{"compound": "gallium nitride", "system": "Fe(Ga)–As(N) complex, charge -1, spin 2, about C1 symmetry, nucleus: As with 3 Ga at 2.26 Å and 1 Fe at 2.31 Å, part of the defect, 2.31 Å from the atom with the most spin", "method": "HSE", "remark": "the isotropic part lacks core polarization; in a test radical the isotropic part was over 25% off the all-electron value", "isotropic part of the ⁷⁵As hyperfine interaction [MHz]": 72.1, "⁷⁵As anisotropic hyperfine constant b (A∥ = a + 2b) [MHz]": 2.42}
{"compound": "the gas-phase reaction HfCl3(OSiH3) → HfCl2(OSiH3) + Cl", "method": "a collision-limit estimate on ωB97M(2)//PBE0-D3(BJ)", "remark": "not checked against measurements", "common logarithm of an upper bound on the high-pressure-limit rate constant in s⁻¹ at 200 °C": -38.6, "common logarithm of an upper bound on the high-pressure-limit rate constant in s⁻¹ at 300 °C": -28.8, "common logarithm of an upper bound on the high-pressure-limit rate constant in s⁻¹ at 400 °C": -22.0}
{"compound": "amorphous In-Zn oxide (In:Zn = 5:1)", "system": "O atom (of a hydroxyl; neighbours In at 2.24 Å (which has 6 O), In at 2.37 Å (6 O), In at 2.46 Å (6 O); H at 0.971 Å; 0.97 Å from the defect) at interstitial H (charge +1; as a hydroxyl; nearest metals In at 2.7 Å, Zn at 2.7 Å, In at 2.8 Å, In at 2.9 Å and In at 3.2 Å)", "method": "LAK on r2SCAN geometries", "remark": "such values missed their lab check; a learned potential made the glass; includes a lasting rearrangement of the glass", "nuclear quadrupole coupling constant C_Q of ¹⁷O [MHz]": -7.07, "asymmetry parameter of the nuclear quadrupole interaction": 0.29}
{"compound": "reaction [NbO(C2H3O2)(OH)2(H2O)2] + C2H4O2 ⇌ [NbO(C2H3O2)(C2H4O2)(OH)2(H2O)] + H2O in aqueous solution", "system": "ligand, in any protonation state: acetate", "method": "ωB97M-V/C-PCM//B3LYP-D4 with no outer waters", "remark": "not checked against measurements, and ωB97M-V/SMD's mean absolute error on binding constants is 9.3 log units", "log10(Keq) at T = 25 °C": -0.8}